DFT results

When the reaction Hf* + 4 F* + 2 CO(g) → Hf vacancy + HfF4(CO)2(g) at a top Hf atom (originally bonded to already come out onto the surface, 6.3 Å from its site, and has 6 F) on fluorinated m-HfO2(-111) with 18.3 F/nm² (in a rebuilt form of the surface, 1.31 nm² cell) is calculated with ωB97M-V//r²SCAN+rVV10 (remark: not checked against measurements; the surface has many rebuilt forms, and lower ones may exist; the surface is metastable, as it has a lower form), the ΔE_rxn per atom removed (overall reaction) is 2.39 eV.

When SiHCl3 adsorbed at the bare (100) face of cubic TaN, distorted (coverage 0.65 per nm², reacted: split into SiHCl2 (on Ta) and Cl (on Ta), 1 Si-Cl bond opened) is calculated with vdW-DF2 (remark: the same calculation in r2SCAN+rVV10 missed its lab check; the thin slab distorts; the surface is metastable, as it has a lower form; other products may be lower), the adsorption energy of the reacted state relative to the gas-phase molecule (negative if exothermic) is -2.91 eV.